DFT results

| Compound | System | Theory | Remark | Result |
|---|---|---|---|---|
| reaction Rh(EtCp)(chd)* → Rh(cyclo[CH2CHCHCHCHCH])(EtCp)* + H* on Rh(211) precovered with 7.9 O per nm² | 1.78 nm² cell, chd: 1,3-cyclohexadiene | RPBE//rev-vdW-DF2 | the layer rearranges into a higher form than its reference, and a lower one may exist; an adsorbate's ring lies on the surface, and has nearly left its metal; the reactant is unbound in this method, so this means little | forward barrier E_a,fwd, referenced to the adsorbed reactant 1.40 eV |
| the reaction Ir(EtCp)(cod)* → Ir(EtCp)* + cod* on Ir(111) precovered with 5.6 CO per nm² | 1.61 nm² cell, cod: 1,5-cyclooctadiene | RPBE//rev-vdW-DF2 | the barrier may be too high, as the path starts above the reactants' lowest state; DFT didn't follow the whole path; the reactant is unbound in this method, so this means little | forward barrier E_a,fwd, referenced to the adsorbed reactant 3.64 eV |
| reaction Ru(CH2CHCH2)2(cod)* → Ru(CH2CHCH2)(cod)* + CH2CHCH2* on Ru(0001) precovered with 7.5 NH per nm² | 1.59 nm² cell, cod: 1,5-cyclooctadiene | r²SCAN+rVV10//rev-vdW-DF2 | the same calculation in rev-vdW-DF2 missed its lab check on clean surfaces' barriers; the layer has a lower arrangement that the search missed | forward barrier E_a,fwd, referenced to the adsorbed reactant 1.38 eV; E_TS − E(gas-phase reactant) 0.31 eV |
| decomposition of surface-bound HCOOH to surface-bound COOH and H on Mo(110) with 4.5 coadsorbed N(CH3)2 per nm² | surface cell area 1.12 nm² | r²SCAN+rVV10//rev-vdW-DF2 | the same calculation in rev-vdW-DF2 missed its lab check on clean surfaces' barriers; the layer rearranges into a higher form than its reference, and a lower one may exist | forward barrier E_a,fwd, referenced to the adsorbed reactant 0.25 eV; reverse activation energy relative to the separately adsorbed products 1.05 eV; transition-state destabilization relative to the clean surface, both energies referenced to the gas (positive = less stable) 0.58 eV |
| reaction Ru(EtCp)2* → Ru(cyclo[C(CHCH3)CHCHCHCH])(EtCp)* + H* on Al-terminated RuAl(100) precovered with 2.5 CH3 per nm² | surface cell area 1.61 nm² | RPBE//rev-vdW-DF2 | the reactant is unbound in this method, so this means little | forward barrier E_a,fwd, referenced to the adsorbed reactant 1.64 eV |
| reaction HfH(cyclo[CCHCHCHCH])Cp(NH)Cl* → HfH(cyclo[CCHCHCHCH])Cp(NH)* + Cl* on Hf/N-terminated HfN(100) | - | optB88-vdW//rev-vdW-DF2 | the same calculation in rev-vdW-DF2 missed its lab check | forward barrier E_a,fwd, referenced to the adsorbed reactant 0.16 eV |